Calculations on the band of the C-C stretch of CH bonded to two C (mixed with the bend of CH bonded to two C; the 3rd highest in wavenumber of 4 such; one mode per cell) at the reacting site after the step O-H* + SiPh(OMe)3 → O-SiPh(OMe)2* + MeOH on OH-terminated amorphous SiO$_2$ (4.1 OH nm⁻²) (1.5 nm² supercell) with rev-vdW-DF2 (remark: such values missed their lab check in r2SCAN+rVV10; one small patch, and a learned potential made the glass; the product may have lower forms) yield a harm. freq. of 1294 cm⁻¹. With PBEsol at r²SCAN's lattice, we obtain for the (H$_\text{i}$–B$_\text{Si}$) defect complex in beta-silicon carbide (3C polytype, charge 0, C3v symmetry, local vibrational mode: the 2nd highest of 2, in a phonon gap) (remark: its lab check passed, but had no case like this) a harm. freq. of 653 cm⁻¹. With RPBE at r²SCAN's lattice, we obtain for the (V$_\text{Al}$–C$_\text{Al}$) defect complex in corundum (alumina) (charge +2, C1 but nearly C3 symmetry, local vibrational mode: the highest of 3) (remark: its lab check passed, but had no case like this; the ground state's spin is unsure) a harm. freq. of 1455 cm⁻¹. With PBEsol, we obtain for the band of the bend of SiH bonded to Ge and two Si (2 modes per cell) beside the reacting site before the step BH3(g) → BH2* + H* (at two bonded surface atoms (bare Ge and bare Ge)) on H/Si(110) (H-capped everywhere but the reacting site) (1.3 nm² supercell) an intensity-weighted band center in the harmonic approximation of 583 cm⁻¹. Calculations on the (F$_\text{i}$–N$_\text{Ge}$) defect complex in diamond-cubic germanium in Fd-3m (at the measured lattice, charge 0, C1 but nearly Cs symmetry, local vibrational mode: the highest of 4, mainly a stretch of Ge-F) with HSE06 (remark: the structure may be metastable in r2SCAN) yield a vibrational wavenumber in the harmonic approximation using a cell with 64 sites and a single k point of 634 cm⁻¹. Calculations on the band of the C-H stretch of CH3 bonded to three Ru (one mode per cell) at the reacting site after the step AlMe2(OiPr) → AlMe(OiPr)* + Me* on uncovered (0001) face of ruthenium (1.0 nm² supercell) with PBEsol (remark: such values missed their lab check in r2SCAN+rVV10; the product may have lower forms) yield a harm. freq. of 2707 cm⁻¹. Calculations on the band of the twist of NH2 bonded to Hf and Si (the higher in wavenumber of 2 such; one mode per cell) at the reacting site after the step N-H* + N-HfCl3* → (N)2HfCl2* + HCl (earlier: HfCl4 binds at N-H and loses Cl as HCl) on β-Si$_3$N$_4$(0001) with surface densities of 6.0 nm⁻² for NH$_2$ and 6.0 nm⁻² for NH (1.5 nm² supercell) with r²SCAN+rVV10 (remark: such values missed their lab check in r2SCAN+rVV10; the product may have lower forms) yield a harm. freq. of 939 cm⁻¹ and an ω$_{harm}$ (D in place of H) of 742 cm⁻¹. Calculations on the band of the Hf-O stretch of O bonded to two Hf (mixed with the antisymmetric Hf-O stretch of O bonded to four Hf; one mode per cell) at the reacting site after the step O-H* + Hf(OMe)4 → O-Hf(OMe)3* + MeOH on hydroxyl-terminated monoclinic HfO$_2$(-111) with 2.3 terminal and 2.3 bridged OH per nm² (1.3 nm² supercell) with r²SCAN+rVV10 (remark: such values missed their lab check in r2SCAN+rVV10; the product may have lower forms) yield a harm. freq. of 547 cm⁻¹ and an ω$_{harm}$ (D in place of H) of 534 cm⁻¹. Calculations on the (S$_\text{N}$–Be$_\text{Al}$) defect complex in wurtzite aluminum nitride (charge +1, Cs symmetry, local vibrational mode: the only one) with HSE06 at r²SCAN's lattice (remark: may lie within the host's longitudinal optical band) yield a harm. freq. of 966 cm⁻¹. With r²SCAN+rVV10, we obtain for the band of the skeletal bend at C bonded to three C and Ru (mixed with the rock of CH3 bonded to C; the highest in wavenumber of 3 such; one mode per cell) at the reacting site after the step Ru(dmbd)(CO)3 → Ru(dmbd)(CO)2* + CO* (dmbd = 2,3-dimethylbutadiene) on uncovered (110) face of molybdenum (1.1 nm² supercell) (remark: such values missed their lab check in r2SCAN+rVV10; the product may have lower forms) a harm. freq. of 599 cm⁻¹.